{"compound": "Si(110) surface with each topmost Si atom bonded to one H atom", "system": "etch step (*Si)(*SiH)2SiH + HF(g) + HF(g) → (*Si)(*SiH)2SiF + HF(g) + H2(g) (HF replacing H, with a second HF as the proton's relay), cell area 1.25 nm²", "method": "HSE06-D3(BJ)//r2SCAN+rVV10", "remark": "r2SCAN+rVV10 missed its lab check on barriers", "activation energy Ea with respect to the adsorbed reactant state [eV]": 1.46, "ETS (relative to separated reactants) [eV]": 0.99, "energy barrier for the back reaction from the adsorbed product complex [eV]": 2.14}
{"compound": "amorphous SiO2 slab with 4.1 Si-bound CH3 groups per nm² of surface", "system": "etch step (*O)3Si(CH3) + HCl(g) → (*O)3SiCl + CH4(g) (HCl replacing CH3), Si site with initial Si-O bond lengths of 1.62, 1.64 and 1.67 Å and Si-C of 1.85 Å, cleavage of the 1.85 Å bond, 1.45 nm² surface cell", "method": "rev-vdW-DF2//r2SCAN+rVV10", "remark": "r2SCAN+rVV10 missed its lab check on barriers; may include the release of crowding strain; one patch of a glass that a learned potential made; one site of one small amorphous model", "activation energy Ea with respect to the adsorbed reactant state [eV]": 1.88, "ETS (relative to separated reactants) [eV]": 1.56, "energy barrier for the back reaction from the adsorbed product complex [eV]": 2.77}